Calculated properties

r²SCAN predicts that Zr9In2Sn (P4/mmm) has a cell volume per atom of 22.2 Å³ per atom.